DFT results

Task: estimate the scalar-relativistic r²SCAN result for an isolated pair of neutral Ca atoms (lowest electronic state found, spin-unrestricted).
Answer: expectation value of S² (1.8 Å apart) 2.02, expectation value of S² (2 Å apart) 2.05, expectation value of S² (2.2 Å apart) 2.09, expectation value of S² (2.4 Å apart) 2.13, expectation value of S² (2.6 Å apart) 2.15 and expectation value of S² (2.8 Å apart) 1.15

Q: What does scalar-relativistic r²SCAN give for the Ga–Sr pair (neutral atoms, isolated) (lowest state identified, spin-unrestricted SCF)?
A: The expectation value of S² (1.2 Å apart) is 0.76, the expectation value of S² (1.3 Å apart) is 0.76, the expectation value of S² (1.4 Å apart) is 0.76, the expectation value of S² (1.5 Å apart) is 0.76, the expectation value of S² (1.6 Å apart) is 0.76 and the expectation value of S² (1.8 Å apart) is 3.76.

Task: estimate the scalar-relativistic r²SCAN result for the Mg–Re pair (neutral atoms, isolated) (lowest state identified, spin-unrestricted SCF).
Answer: expectation value of S² (2 Å apart) 4.11, expectation value of S² (2.2 Å apart) 8.82, expectation value of S² (2.4 Å apart) 8.86 and expectation value of S² (2.6 Å apart) 8.90

Q: What does scalar-relativistic r²SCAN give for the Ni–Mo pair (neutral atoms, isolated) (lowest state identified, spin-unrestricted SCF)?
A: The expectation value of S² (0.25 Å apart) is 2.00, the expectation value of S² (0.3 Å apart) is 0.00, the expectation value of S² (0.35 Å apart) is 2.00, the expectation value of S² (0.4 Å apart) is 2.01, the expectation value of S² (0.45 Å apart) is 2.02 and the expectation value of S² (0.5 Å apart) is 2.02.

Task: estimate the scalar-relativistic r²SCAN result for an isolated pair of neutral Si and K atoms (lowest electronic state found, spin-unrestricted).
Answer: expectation value of S² (1.6 Å apart) 0.77, expectation value of S² (1.8 Å apart) 0.77, expectation value of S² (2 Å apart) 0.77, expectation value of S² (2.2 Å apart) 3.75, expectation value of S² (2.4 Å apart) 3.75 and expectation value of S² (2.6 Å apart) 3.75

Q: What does scalar-relativistic r²SCAN give for the Si–In pair (neutral atoms, isolated) (lowest state identified, spin-unrestricted SCF)?
A: The expectation value of S² (0.6 Å apart) is 0.75, the expectation value of S² (0.7 Å apart) is 0.76, the expectation value of S² (0.8 Å apart) is 0.76, the expectation value of S² (0.9 Å apart) is 0.76, the expectation value of S² (1 Å apart) is 0.76 and the expectation value of S² (1.1 Å apart) is 0.76.

Q: What does scalar-relativistic r²SCAN give for the Be–Lu pair (neutral atoms, isolated) (lowest state identified, spin-unrestricted SCF)?
A: The expectation value of S² (1.6 Å apart) is 0.90, the expectation value of S² (1.8 Å apart) is 3.76, the expectation value of S² (2 Å apart) is 3.77, the expectation value of S² (2.2 Å apart) is 3.78 and the expectation value of S² (2.4 Å apart) is 1.33.

Task: estimate the scalar-relativistic r²SCAN result for the Nb–Re pair (neutral atoms, isolated) (lowest state identified, spin-unrestricted SCF).
Answer: expectation value of S² (0.8 Å apart) 0.72, expectation value of S² (0.9 Å apart) 0.35, expectation value of S² (1 Å apart) 0.22, expectation value of S² (1.1 Å apart) 0.25, expectation value of S² (1.2 Å apart) 0.28 and expectation value of S² (1.3 Å apart) 0.29

Task: estimate the scalar-relativistic r²SCAN result for the Kr–Sr pair (neutral atoms, isolated) (lowest state identified, spin-unrestricted SCF).
Answer: expectation value of S² (0.3 Å apart) 2.00, expectation value of S² (0.35 Å apart) 2.01, expectation value of S² (0.4 Å apart) 2.00, expectation value of S² (0.45 Å apart) 2.00, expectation value of S² (0.5 Å apart) 0.00 and expectation value of S² (0.6 Å apart) 0.00

Q: What does scalar-relativistic r²SCAN give for the In–Hf pair (neutral atoms, isolated) (lowest state identified, spin-unrestricted SCF)?
A: The expectation value of S² (0.9 Å apart) is 3.77, the expectation value of S² (1 Å apart) is 8.76, the expectation value of S² (1.1 Å apart) is 8.76, the expectation value of S² (1.2 Å apart) is 8.76, the expectation value of S² (1.3 Å apart) is 8.76 and the expectation value of S² (1.4 Å apart) is 8.76.

Task: estimate the scalar-relativistic r²SCAN result for an isolated pair of neutral Ne and K atoms (lowest electronic state found, spin-unrestricted).
Answer: expectation value of S² (0.9 Å apart) 0.75, expectation value of S² (1 Å apart) 0.75, expectation value of S² (1.1 Å apart) 0.75, expectation value of S² (1.2 Å apart) 0.75, expectation value of S² (1.3 Å apart) 0.75 and expectation value of S² (1.4 Å apart) 0.75

Task: estimate the scalar-relativistic r²SCAN result for an isolated pair of neutral Ni and W atoms (lowest electronic state found, spin-unrestricted).
Answer: expectation value of S² (0.35 Å apart) 2.02, expectation value of S² (0.4 Å apart) 2.03, expectation value of S² (0.45 Å apart) 2.01, expectation value of S² (0.5 Å apart) 2.02, expectation value of S² (0.6 Å apart) 6.01 and expectation value of S² (0.7 Å apart) 6.02

Task: estimate the scalar-relativistic r²SCAN result for an isolated pair of neutral Cu and Lu atoms (lowest electronic state found, spin-unrestricted).
Answer: expectation value of S² (0.35 Å apart) 6.01, expectation value of S² (0.4 Å apart) 6.20, expectation value of S² (0.45 Å apart) 6.05, expectation value of S² (0.5 Å apart) 6.02, expectation value of S² (0.6 Å apart) 6.00 and expectation value of S² (0.7 Å apart) 6.00

Task: estimate the scalar-relativistic r²SCAN result for the Ca–Bi pair (neutral atoms, isolated) (lowest state identified, spin-unrestricted SCF).
Answer: expectation value of S² (1.3 Å apart) 0.75, expectation value of S² (1.4 Å apart) 0.75, expectation value of S² (1.5 Å apart) 0.75, expectation value of S² (1.6 Å apart) 0.75, expectation value of S² (1.8 Å apart) 0.75 and expectation value of S² (2 Å apart) 0.75

Task: estimate the scalar-relativistic r²SCAN result for the Sr + Sr system (two neutral atoms in free space) (lowest state identified, spin-unrestricted SCF).
Answer: expectation value of S² (0.7 Å apart) 0.00, expectation value of S² (0.8 Å apart) 0.00, expectation value of S² (0.9 Å apart) 2.01, expectation value of S² (1 Å apart) 0.00, expectation value of S² (1.1 Å apart) 2.03 and expectation value of S² (1.2 Å apart) 1.00

Q: What does scalar-relativistic r²SCAN give for the Sr–Tc pair (neutral atoms, isolated) (lowest state identified, spin-unrestricted SCF)?
A: The expectation value of S² (2.2 Å apart) is 4.05 and the expectation value of S² (2.4 Å apart) is 4.18.